Simulation summary

When the ordered MgTe₀.₇₅S₀.₂₅(010) surface (#31) (Mg termination above Te) is calculated with r2SCAN+rVV10, the outward relaxation of surface Mg atoms relative to the slab center is -0.65 Å. We ran r2SCAN meta-GGA on the Ba₃Ge₄Zn₄(114) surface (#71) (Ge termination above Ge and BaZn) and found that its outward relaxation of surface Ge atoms relative to the slab center is -0.19 Å. We ran r2SCAN meta-GGA on the (001) surface of Sr-åkermanite (Sr2MgSi2O7) (P-421m) (ending in 2 Sr over 2 O) and found that its outward relaxation of surface Sr atoms relative to the slab center is -0.43 Å. We ran r2SCAN meta-GGA on the LaO₄Sb(100) surface (#14) (O termination above La) and found that its outward relaxation of surface O atoms relative to the slab center is -0.05 Å.